DFT results

MgGeZn4O6 (P3m1) by DFT-PBE -> density 4.835 g/cm³, mean distance to the nearest neighbour 2.012 Å, lattice constant a 3.309 Å, lattice constant c 16.45 Å, mean distance from the Ge site to its 4 nearest neighbours 2.226 Å